{"formula": "LiZnGe", "sg": "P-6m2", "xc": "r²SCAN", "mean ε2 over 800–2500 nm (interband only, no Drude term)": 13}
{"formula": "Cu3Au2Zn2 intermetallic", "sg": "#12", "xc": "r²SCAN", "mean ε2 over 800–2500 nm (interband only, no Drude term)": 38}
{"formula": "Y6N5 (yttrium nitride)", "sg": "#12", "xc": "r²SCAN", "mean ε2 over 800–2500 nm (interband only, no Drude term)": 7.7}
{"formula": "Ca2Pt2InGe3 (calcium platinum indium germanide)", "sg": "#8", "xc": "r²SCAN", "mean ε2 over 800–2500 nm (interband only, no Drude term)": 27}
{"formula": "NbVMo4", "sg": "P4/mmm", "xc": "r²SCAN", "mean ε2 over 800–2500 nm (interband only, no Drude term)": 43}
{"formula": "ordered RhSb0.5As0.5", "sg": "#11", "xc": "r²SCAN", "mean ε2 over 800–2500 nm (interband only, no Drude term)": 26}
{"formula": "Zr6NiAs2", "sg": "P-62m", "xc": "r²SCAN", "mean ε2 over 800–2500 nm (interband only, no Drude term)": 36}
{"formula": "TaNiPt intermetallic", "sg": "#40", "xc": "r²SCAN", "mean ε2 over 800–2500 nm (interband only, no Drude term)": 13}
{"formula": "La4Ni4Bi3Sb5 (lanthanum nickel bismuth antimonide)", "sg": "#115", "xc": "r2SCAN+rVV10", "mean ε2 over 800–2500 nm (interband only, no Drude term)": 30}
{"formula": "CrSeS", "sg": "#160", "xc": "r2SCAN+rVV10", "mean ε2 over 800–2500 nm (interband only, no Drude term)": 12}
{"formula": "W2Fe3Co intermetallic", "sg": "#194", "xc": "r²SCAN", "mean ε2 over 800–2500 nm (interband only, no Drude term)": 53}
{"formula": "TiFePd2", "sg": "P4/mmm", "xc": "r²SCAN", "mean ε2 over 800–2500 nm (interband only, no Drude term)": 30}